1. bare Ta(110) surface, ordered monolayer of the phosphonic acid C8H19O3P (R-PO(OH)2 → RPO3H* + ½ H2, R = octyl), molecules packed at 3.72 per nm², 2 to a cell: r2SCAN+rVV10 on rev-vdW-DF2 geometries (remark: this kind of calculation missed its lab check; such changes were mostly too negative) work function change upon coating -2.69 eV
2. bare Cu2O(111), ordered monolayer of the amine C4H11N (R-NH2 → RNH2*, R = butyl), 4.84 molecules per nm², 3 per cell: r2SCAN+rVV10 on rev-vdW-DF2 geometries (remark: this kind of calculation missed its lab check; such changes were mostly too negative; a non-stoichiometric surface may be more stable; not every molecule is bonded to the surface; includes a rearrangement of the surface) coating-induced vacuum level shift without band bending -2.53 eV
3. bare Cu(100), ordered monolayer of the carboxylic acid C13H26O2 (R-COOH → RCOO* + ½ H2, R = dodecyl), 3.94 molecules per nm², 1 per cell: optB88-vdW on rev-vdW-DF2 geometries (remark: this kind of calculation missed its lab check; such changes were mostly too negative; noisy by about 0.05 eV) work function change upon coating -0.85 eV
4. bare W(110) surface, ordered monolayer of the thiol C6H5F9S (R-SH → RS* + ½ H2, R = 1H,1H,2H,2H-perfluorohexyl), molecules packed at 3.54 per nm², 1 to a cell: r2SCAN+rVV10 on rev-vdW-DF2 geometries (remark: this kind of calculation missed its lab check; such changes were mostly too negative) work function change upon coating -0.39 eV
5. β-Si3N4(0001) with 6.0 OH and 6.0 NH per nm², ordered monolayer of the silanetriol C11H26O3Si (O-H* + R-Si(OH)3 → O-Si(OH)2R* + H2O, R = undecyl), 2 molecules per nm², 1 per cell: BEEF-vdW on rev-vdW-DF2 geometries (remark: this kind of calculation missed its lab check; such changes were mostly too negative; the silanes aren't cross-linked) coating-induced vacuum level shift without band bending -0.25 eV
6. bare Mo(110) surface, ordered monolayer of the thiol C6H6S (R-SH → RS* + ½ H2, R = phenyl), molecules packed at 3.58 per nm², 1 to a cell: BEEF-vdW on rev-vdW-DF2 geometries (remark: this kind of calculation missed its lab check; such changes were mostly too negative) work function change upon coating -1.01 eV
7. bare rutile TiO2(110), ordered monolayer of the phosphonic acid C12H27O3P (R-PO(OH)2 → RPO3H* + H*, R = dodecyl, H* on a surface anion), 3.49 molecules per nm², 2 per cell: BEEF-vdW on rev-vdW-DF2 geometries (remark: this kind of calculation missed its lab check; sensitive to the slab's thickness; such changes were mostly too negative; protons moved, so the layer isn't quite the equation's product) coating-induced vacuum level shift without band bending -1.41 eV
8. unmodified HfO2(001) in the monoclinic phase, ordered monolayer of the thiol C11H24OS (R-SH → RS* + H*, R = 11-hydroxyundecyl, H* on a surface anion), molecules packed at 2.53 per nm², 2 to a cell: r2SCAN+rVV10 on rev-vdW-DF2 geometries (remark: this kind of calculation missed its lab check; such changes were mostly too negative; includes a rearrangement of the surface) coating-induced vacuum level shift without band bending -1.09 eV
9. hydroxylated α-Al2O3(0001) surface with 15.3 bridging OH groups per nm², ordered monolayer of the silanetriol C12H12O3Si (O-H* + R-Si(OH)3 → O-Si(OH)2R* + H2O, R = biphenyl-4-yl), molecules packed at 3.41 per nm², 2 to a cell: BEEF-vdW on rev-vdW-DF2 geometries (remark: this kind of calculation missed its lab check; such changes were mostly too negative; the silanes aren't cross-linked) coating-induced vacuum level shift without band bending 0.57 eV
10. unmodified WO3(001) in the monoclinic phase, ordered monolayer of the alcohol C10H5F17O (R-OH → RO* + H*, R = 1H,1H,2H,2H-perfluorodecyl, H* on a surface anion), molecules packed at 3.69 per nm², 2 to a cell: optB88-vdW on rev-vdW-DF2 geometries (remark: this kind of calculation missed its lab check; such changes were mostly too negative; protons moved, so the layer isn't quite the equation's product) coating-induced vacuum level shift without band bending -0.40 eV
11. bare Co(0001) surface, ordered monolayer of the carboxylic acid C5H10O2 (R-COOH → RCOO* + ½ H2, R = butyl), molecules packed at 4.76 per nm², 1 to a cell: r2SCAN+rVV10 on rev-vdW-DF2 geometries (remark: this kind of calculation missed its lab check; such changes were mostly too negative) work function change upon coating -1.66 eV
12. bare wurtzite ZnO(10-10), ordered monolayer of the phosphonic acid C8H19O3P (R-PO(OH)2 → RPO3H* + H*, R = octyl, H* on a surface anion), molecules packed at 3.98 per nm², 2 to a cell: optB88-vdW on rev-vdW-DF2 geometries (remark: this kind of calculation missed its lab check; such changes were mostly too negative; a proton has passed between the heads, so the equation gives their average form) coating-induced vacuum level shift without band bending -0.28 eV